First-principles data

Calculations on the reaction MoF6 → MoF5* + F* (opening one of the surface's Si-N bonds) on a-Si3N4 with an areal density of 4.3 per nm² for NH2 and 4.3 per nm² for NH (in-plane cell area 1.16 nm², pressure of the gas 10 Pa) with transition-state theory on r2SCAN+rVV10 (remark: this method missed its lab check on sticking probabilities; its edge-sharing tetrahedra may be unusually reactive; one patch of a glass that a learned potential made; the product can fall back, so it assumes a further step that takes 1 s; the slab has a lower form; with estimated vibrations) yield a log₁₀ of the net reaction rate per surface site (s⁻¹) at 150 °C, side reactions ignored of 4.2, a log₁₀ of the net reaction rate per surface site (s⁻¹) at 250 °C, side reactions ignored of 3.6, a log₁₀ of the net reaction rate per surface site (s⁻¹) at 350 °C, side reactions ignored of 0.9 and a log₁₀ of the net reaction rate per surface site (s⁻¹) at 450 °C, side reactions ignored of -1.1.

Calculations on the reaction O-[C4H12NSi]* + HfCl4 → O-HfCl3* + [C4H12NSi]Cl at a full inhibitor layer of bis(dimethylamino)dimethylsilane (bound by SiMe2(NMe2)2 + H* → SiC4H12N* + C2H7N; 1.4 per nm²) on Cu2O(100) with 5.6×10¹⁴ cm⁻² bridging OH (copper native oxide model) (in-plane cell area 1.43 nm², pressure of the gas 10 Pa) with transition-state theory on r2SCAN+rVV10 (remark: not checked against measurements; with estimated vibrations) yield a log₁₀ of the net reaction rate per surface site (s⁻¹) at 150 °C, side reactions ignored of -12.6, a log₁₀ of the net reaction rate per surface site (s⁻¹) at 250 °C, side reactions ignored of -7.7 and a log₁₀ of the net reaction rate per surface site (s⁻¹) at 350 °C, side reactions ignored of -4.4.

With transition-state theory on rev-vdW-DF2//r2SCAN+rVV10, we obtain for the reaction Ti(NMe2)4 → Ti(NMe2)3* + NMe2* (Ti(NMe2)4 = tetrakis(dimethylamido)titanium) at a full inhibitor layer of butanethiol (bound by BuSH → C4H9S* + ½ H2; 5.7 per nm²), less one molecule per cell, on clean ruthenium (0001) surface (in-plane cell area 1.57 nm², pressure of the gas 10 Pa) (remark: not checked against measurements; from a constrained structure, not a true saddle; the final products' energy is unknown; with estimated vibrations) a log₁₀ of the net reaction rate per surface site (s⁻¹) at 150 °C, side reactions ignored of -63.5, a log₁₀ of the net reaction rate per surface site (s⁻¹) at 250 °C, side reactions ignored of -52.7 and a log₁₀ of the net reaction rate per surface site (s⁻¹) at 350 °C, side reactions ignored of -45.3.

Calculations on the reaction [C2H3O2]* + MoOF4 → F* + [C2H3O2]MoOF3 at a full inhibitor layer of acetic acid (bound by AcOH + OH* → C2H3O2* + H2O; 3.4 per nm²) on amorphous SiO2 with 4.1 OH/nm² (in-plane cell area 1.45 nm², pressure of the gas 10 Pa) with transition-state theory on HSE06-D3(BJ)//r2SCAN+rVV10 (remark: not checked against measurements; from a constrained structure, not a true saddle; one patch of a glass that a learned potential made; the slab has a lower form; with estimated vibrations) yield a log₁₀ of the net reaction rate per surface site (s⁻¹) at 250 °C, side reactions ignored of 1.5, a log₁₀ of the net reaction rate per surface site (s⁻¹) at 400 °C, side reactions ignored of 1.0 and a log₁₀ of the net reaction rate per surface site (s⁻¹) at 550 °C, side reactions ignored of 0.7.